{"formula": "Mo2N4WZr", "sg": "P-3m1", "case": "(0001) biaxial strain, ε = -1.2%", "xc": "PBE", "lattice constant a [Å]": 2.871, "lattice constant c [Å]": 11.68, "density [g/cm³]": 10.42, "mean distance to the nearest neighbour [Å]": 2.176, "shortest distance from Mo to its first shell of neighbours [Å]": 2.147, "longest distance from Mo to its first shell of neighbours [Å]": 2.216}